Computed values

Th2PbC (R-3m) by DFT-r2SCAN → lightness in the CIE L*a*b* color space 77, colour parameter a* 1, b* value 6, CIELAB chroma 6
ordered ScGa$_{0.5}$Al$_{0.5}$ (P4/mmm) by DFT-r2SCAN → lightness in the CIE L*a*b* color space 81, colour parameter a* 0.00, b* value 3, CIELAB chroma 3
Pd$_3$Mg$_2$Si$_2$ (R3m) by DFT-r2SCAN → lightness in the CIE L*a*b* color space 84, colour parameter a* -7, b* value 42, CIELAB chroma 43
Au$_8$Ag$_3$Sr$_3$ (Immm) by DFT-r2SCAN → lightness in the CIE L*a*b* color space 82, colour parameter a* 2, b* value 11, CIELAB chroma 12